At the r2SCAN level, monoclinic Ti2V3C5 in C2/m, no. 12 shows a relative spread of the superconducting gap over the Fermi surface (r2SCAN, with any SOC correction) of 60 %, a clean-limit London penetration depth (r2SCAN, with any spin-orbit correction) of 55 nm, a clean-limit coherence length (r2SCAN, with any SOC correction) of 59 nm, a λ × mean-squared phonon energy from r2SCAN (SOC correction included, if any) of 1251 meV² and an ω_log (r2SCAN, with any SOC correction) of 34.2 meV.

At the r2SCAN level, alpha-Zr in P63/mmc shows a relative spread of the superconducting gap over the Fermi surface (r2SCAN, with any SOC correction) of 35 %, a clean-limit London penetration depth (r2SCAN, with any spin-orbit correction) of 60 nm, a clean-limit coherence length (r2SCAN, with any SOC correction) of 298 nm, a λ × mean-squared phonon energy from r2SCAN (SOC correction included, if any) of 114 meV² and a logarithmic average phonon frequency ω_log of 12.5 meV.

According to r2SCAN, monoclinic ScTi4N5 in C2/m, no. 12 has a relative spread of the superconducting gap over the Fermi surface (r2SCAN, with any SOC correction) of 51 %, a clean-limit London penetration depth (r2SCAN, with any spin-orbit correction) of 47 nm, a clean-limit coherence length (r2SCAN, with any SOC correction) of 79 nm, a λ × mean-squared phonon energy from r2SCAN (SOC correction included, if any) of 1057 meV² and an ω_log (r2SCAN, with any SOC correction) of 33.4 meV.

At the r2SCAN level, Ti2CN in R-3m shows a relative spread of the superconducting gap over the Fermi surface (r2SCAN, with any SOC correction) of 56 %, a clean-limit London penetration depth (r2SCAN, with any spin-orbit correction) of 38 nm, a clean-limit coherence length (r2SCAN, with any SOC correction) of 320 nm, a λ × mean-squared phonon energy from r2SCAN (SOC correction included, if any) of 1208 meV², an ω_log (r2SCAN, with any SOC correction) of 42.9 meV and a thermodynamic critical magnetic field at 0 K of 21 mT.